ZrNi6Al (P4/mmm), P = 8 GPa; HSE06 hybrid DFT; average DOS within approximately ±0.2 eV of the Fermi level 0.433 states/eV per atom
Ir7Cd (Fm-3m); SOGGA; atomic volume 14.4 Å³/atom
NbPd6Sb (P4/mmm); PET-OMAD-S (machine-learned potential); elastic constant C44 78.75 GPa; Poisson's ratio (Voigt–Reuss–Hill average) 0.352; longitudinal wave speed cL in a polycrystal 4.714 km s⁻¹; transverse elastic wave velocity in the polycrystal 2.252 km s⁻¹; Debye temperature from elastic wave velocities 302.5 K
Ca2MgAl6C6 (P-31m); HSE06 hybrid DFT (remark: doubtful: it includes the strain energy of another functional's geometry); ΔH_mix relative to MgAl2C2 (P-3m1) and CaAl2C2 (P-3m1) 15.99 meV/atom
MgPt5As (P4/mmm); MACE-MPA-0 (machine-learned potential); enthalpy of formation -0.49 eV per atom
HfRuNiSi2 (I-4m2); r2SCAN meta-GGA; average DOS within approximately ±0.2 eV of the Fermi level 0.421 states/eV per atom
YBiSe2F2 (Pm); PET-MAD-S 1.6+D3(BJ) (machine-learned potential); atomic volume 20.4 Å³/atom
Be2Zn3Se4Te (R3m); PET-MAD-S 1.6 (machine-learned potential); Hill shear modulus 34.81 GPa; Young's modulus (Voigt–Reuss–Hill average) 87.76 GPa; elastic constant C11 111.8 GPa; elastic constant C12 37.70 GPa; elastic constant C13 31.09 GPa; elastic constant C33 127.0 GPa